With r2SCAN, we obtain for Sb-site As in EuMg2Sb2 (No. 164) (8.33% As) a density of states within about 0.4 eV of the Fermi level of 1.232 states/eV per atom, a spin polarisation near the Fermi level of 98.18 %, a net spin moment of the cell of 42 μB and a largest spin moment on one atom of 6.562 μB. Calculations on the (110) surface of Ti3FeIr2 (P4/mmm) (10.3 Å film) with vdW-DF yield a density of states within about 0.2 eV of the Fermi level of 0.905 states/eV per atom. Calculations on a (101) thin film of BrLaO (about 14 Å thick) with HSE06 yield an ionization potential of 4.99 eV. Calculations on a neutral Cd vacancy (site 3 of 5) in Cd5MgS4Te2 (No. 8) (36-atom cell) with PBEsol+D3(BJ) (remark: doubtful) yield a calculated widest gap near the Fermi level of 0.588 eV. Calculations on a neutral native Yb interstitial in CoCsS3Yb (No. 63) (36-atom cell) with LDA+SOC (remark: 4f moments left out) yield a density of states within about 0.4 eV of the Fermi level of 0.694 states/eV per atom, a net spin moment of the cell of 10.17 μB, a largest spin moment on one atom of 1.957 μB and a largest orbital moment on one atom, in size of 0.184 μB. Calculations on BaCo2N2(101) surface (No. 140) (10.0 Å film) with r2SCAN yield a surface energy of 1.13 J/m². Calculations on TeTi(010) surface (No. 62) (11.0 Å film) with LDA yield a surface energy of 1.17 J/m². With HSE06, we obtain for CSbTi2(11-20) surface (No. 166) (6.4 Å film) a calculated band gap of 0.00 eV.